Compound & System & Method & Remark & (-1/-3) charge transition level above the VBM of GaAs [eV] \\
\hline
an As vacancy near the interface of HfO2 on Ga-terminated GaAs(001) & 7.6 Å into the GaAs from interface 1, the upper cation-terminated (001) face of GaAs against HfO2, at a site bonded to 4 Ga & r2SCAN & one site in one model; the defect moves or rebonds away from this site; the same calculation in HSE06 missed its lab check & 0.84 \\